First-principles data

crystal; symmetry; case; functional; remark; result
Bi₂Ge₃O₉; P6₃/m; point defect Si_O (next to 1 Ge), 1 in 18; DFT-LDA; -; "calculated max. energy gap near E_F 1.269 eV; calculated HOMO-LUMO energy gap ΔE_HL 1.269 eV"
Mg2NiAg; P4/mmm; (110) surface, 19.5 Å film; mBEEF; -; work function φ 4.09 eV
Zn₄CdMgO₆; C2/m; -; hybrid DFT (HSE06); -; calculated lowest direct band-gap energy E_dir 2.681 eV
Nb4Ru5Ir; P-1; (001) surface, 12.2 Å film; r2SCAN-L; doubtful: it includes the strain energy of another functional's geometry; surface energy per unit area 2.62 J m⁻²
CoRh; I4₁/amd; (001)-oriented surface, 12.9 Å film; BLYP; -; magnetic moment 0.97 Bohr magnetons per atom
Ni₂Ru₅; R3̄m; (112̄0)-oriented surface, 4.0 Å film; hybrid DFT (HSE06); -; work function φ 4.29 eV
scheelite VErO₄; -; (001)-oriented surface, 5.5 Å film; HISS; -; valence band maximum below the vacuum level 9.12 eV
HgK₂Cs₂As₂; R3̄m; neutral point defect V_Hg, 28-atom cell, from the pure elements; DFT-LDA; doubtful: it includes the strain energy of another functional's geometry; formation energy 1.90 eV
ferroelectric orthorhombic ZrO₂; -; point defect Re_Zr, 1 in 8; r2SCAN+rVV10; -; total spin moment per cell 3 μB
PdV₅; C2/m; (010)-oriented surface, 9.1 Å film; hybrid DFT (HSE06); -; work function φ 3.62 eV
Mo₃WSe₈; P6̄m2; point defect Sb_W, 1 in 4; PET-OMat-S+D3(BJ) (machine-learned potential); -; substitution energy E_sub 4.30 eV
Al₈Cu₂IrRu; P422; neutral point defect V_Cu (next to 8 Al and 2 Ir), 48-atom cell; DFT (r2SCAN); -; "average outward breathing displacement of the defect's nearest neighbours -0.056 angstrom; largest displacement of a host atom 0.096 angstrom"
ZrSeTe; P6₃mc; two-dimensional crystal, 1 layer; r2SCAN+D3(BJ); -; cleavage energy 0.32 J m⁻²
NiIrTiSc; F4̄3m; -; MACE-MPA-0 (machine-learned potential); -; bulk elastic modulus 165 GPa
NiHfSi₃; Cmmm; -; HISS; -; calculated band gap 0.00 eV
Ag₄CuNiIr; Cm; -; HISS; -; volume per atom 15.1 A^3/atom
Zr3V3C; Fd-3m; -; WC; -; average DOS within approximately ±0.4 eV of the Fermi level 1.274 states/eV per atom
CuNi₂W; P4/mmm; (110)-oriented surface, 7.5 Å film; DFT (PBEsol); -; average DOS within approximately ±0.2 eV of the Fermi level 0.704 states/eV per atom
Ga₈As₇Sb; Pm; neutral point defect V_As (site 4 of 7), 32-atom cell; DFT (PBEsol); -; calculated HOMO-LUMO energy gap ΔE_HL 0.000 eV
Mn5Ge; Cmmm; (100) surface, 3.7 Å film; PBEsol+DMFT; -; "max. long-lived d moment (PM state) 3.192 μB; max. instantaneous d moment 3.437 μB"
Sr2HfPbO6; P21/c; (010) surface, 5.9 Å film; vdW-DF-C09; -; valence band maximum below the vacuum level 4.90 eV
Sn₂TiS₆; P3̄1m; two-dimensional crystal, 1 layer; rev-vdW-DF2; -; cleavage energy 0.30 J m⁻²
In₃Ni₂; P3̄m1; -; optB88-vdW+U+SOC; -; average DOS within approximately ±0.4 eV of the Fermi level 0.346 states/eV per atom
Y₂CN₂O₂; P6₃/mmc; neutral point defect Oᵢ, 42-atom cell, from the pure elements; DFT (r2SCAN); -; formation energy 0.75 eV